First-principles data

| Formula | System | Functional | Remark | Fermi level, counted upwards from the conduction band minimum, at which the ion takes two electrons and parts into a neutral O vacancy and a distant ion (charge +1) [eV] |
|---|---|---|---|---|
| substitutional Cl at the O site in amorphous InGaZnO$_{4}$ quenched at 270 K/ps | oxygen site, nearest neighbors in the defect-free cell: Ga 1.84 Å, Zn 2.05 Å, In 2.14 Å, Zn 2.18 Å | r2SCAN | a learned potential made the glass; not checked against measurements; one site in one model; includes a lasting rearrangement of the glass | 0.57 |